DFT results

crystal	case	functional	remark	mean length of the stretching bonds [Å]
pristine Si(001)(2×1)	band of the symmetric C-H stretch of CH3 bonded to Si (one mode per cell) at the reacting site after the step SiH3CH3(g) → SiH2CH3* + H* (at neighbouring atoms of two dimers in one row (bare Ge and bare Ge)), 2.4 nm² surface cell	rev-vdW-DF2	the product may have lower forms	1.103